DFT results

| Compound | Space group | Functional | Remark | Result |
|---|---|---|---|---|
| Bi₃Pd₁₂Y | P4/mmm, tetragonal | r²SCAN | metallic, and in good metals electrons carry most of the heat | bulk over shear modulus 3.40; longitudinal sound speed 4.03 km/s; transverse sound speed 1.85 km/s; mean sound speed 2.09 km/s; Debye temperature 241 K; minimum lattice thermal conductivity 0.65 W/(m K) |
| GaRhCoZr | F4̄3m, cubic | r²SCAN | - | absorption of a small sphere in water (400 to 700 nm) 9.5 μm²/μm³; absorption of a small sphere in water (700 to 1350 nm) 5.3 μm²/μm³ |
| BiYSr₂O₆ | C2/m, monoclinic | HSE | - | calculated least direct gap 3.77 eV; calculated band gap with spin-orbit coupling 3.75 eV; calculated least direct gap with spin-orbit coupling 3.82 eV |
| Cu₃Se₂O₆Br₂ | C2/m, monoclinic | r2SCAN+rVV10 | - | electron mass within layers 1.2 m_e; electron density of states mass 2.3 m_e; effective density of conduction states at 300 K 8.5e+19 per cm³; distance to the next conduction band of its spin 0.01 eV; hole mass 3.3 m_e; hole mass within layers 3.5 m_e |
| HgKSb | P6₃/mmc, hexagonal | r2SCAN+rVV10 | - | bulk modulus 26 GPa |
| H₃PO₄ | P2₁/c, monoclinic | r2SCAN+rVV10 | - | distance to the next valence band 0.05 eV |
| CuMgLaGe₂ | I4̄m2, tetragonal | r²SCAN | - | permittivity at 633 nm (ε1) 9.1; permittivity at 633 nm (ε2) 19 |
| Ca3Au4Ge2 | C2/m | r²SCAN | - | elastic constant (C11) 104 GPa; elastic constant (C12) 61.7 GPa; elastic constant (C13) 49.7 GPa; elastic constant (C22) 142 GPa; elastic constant (C23) 55.3 GPa; elastic constant (C33) 94.6 GPa |
| MgY₂BaO₅ | Immm, orthorhombic | HSE | - | calculated band gap 4.48 eV |
| Y3Zn7Ga4 | C2/m | r²SCAN | - | plasma frequency 3.49 eV; rms Fermi velocity 5.67 ×10⁵ m/s; resistivity times mean free path 24.8 ×10⁻¹⁶ Ω m²; lowest plasma frequency 2.86 eV; highest plasma frequency 4.14 eV; resistivity times mean free path along best axis 17.9 ×10⁻¹⁶ Ω m² |
| Al₁₁MnLa | C2/m, monoclinic | r²SCAN | - | nearest neighbours (Mn–Al) 2.60 Å; nearest neighbours (Al–Al) 2.61 Å; nearest neighbours (La–Al) 3.29 Å |
| ZnPd₉Cr₂ | P4/mmm, tetragonal | r²SCAN | - | mean Bader charge (Cr) 1.03 e; mean Bader charge (Pd) -0.29 e; mean Bader charge (Zn) 0.57 e |
| AgPt₅As | P4/mmm, tetragonal | r²SCAN | - | mean interband ε2 from 800 to 2500 nm 42 |
| PdNiYGe₂ | I4̄m2, tetragonal | r²SCAN | - | calculated band gap 0.00 eV |
| NbAg₆F₁₂ | R3̄, rhombohedral | HSE | - | sizes of the largest moments within atomic spheres (Ag) 0.11 μB |
| Ta₃O₆N | Cm, monoclinic | r2SCAN shifted to the HSE06 gap | - | onset of direct absorption at 1 per μm 3.98 eV; calculated onset above band gap 0.63 eV; onset of direct absorption at 10 per μm 4.49 eV; direct absorption at 589 nm 0.00 per μm; efficiency of an ideal solar cell 0.5 μm thick by direct absorption 0.2 % |